First-principles data

crystal & symmetry & theory & result \\
\hline
Ta$_{4}$Pt$_{3}$ & P6/mmm & GGA-PBEsol & D(E) averaged from about 0.2 eV below to about 0.2 eV above E$_{F}$ 0.562 states/eV per atom; isotropic shear modulus μ (Hill approximation) 154.6 GPa; aggregate Young's modulus Y (VRH) 389.3 GPa; elastic stiffness coefficient c$_{11}$ 548.5 GPa; elastic stiffness coefficient c$_{12}$ 157.8 GPa; elastic stiffness coefficient c$_{13}$ 123.2 GPa \\
SrNi$_{3}$Si$_{2}$ & P6/mmm & HISS & D(E) averaged from about 0.2 eV below to about 0.2 eV above E$_{F}$ 0.540 states/eV per atom \\